Task: estimate the r²SCAN result for Ag4Si (#114).
Answer: imaginary dielectric function ε2 (interband only) at 3 eV 15 and imaginary dielectric function ε2 (interband only) at 5 eV 4.0

Task: estimate the r²SCAN result for Sc5TiP6 (#12).
Answer: formation energy -1.61 eV/atom

Task: estimate the r²SCAN result for La2Au4Zn3Ga (#115).
Answer: La-5d N(EF) per eV per La atom 1.30, La-4f N(EF) per eV per La atom 0.13, Au-5d N(EF) per eV per Au atom 0.074, Zn-3d N(EF) per eV per Zn atom 0.010, Ga-4s N(EF) per eV per Ga atom 0.036 and Ga-4p N(EF) per eV per Ga atom 0.55

Q: What does r²SCAN give for MnGa2AlS6 (#15)?
A: The elastic stiffness constant C11 is 137 GPa, the elastic stiffness constant C12 is 45.6 GPa, the elastic stiffness constant C13 is 50.0 GPa, the elastic stiffness constant C22 is 148 GPa, the elastic stiffness constant C23 is 55.5 GPa and the elastic stiffness constant C33 is 137 GPa.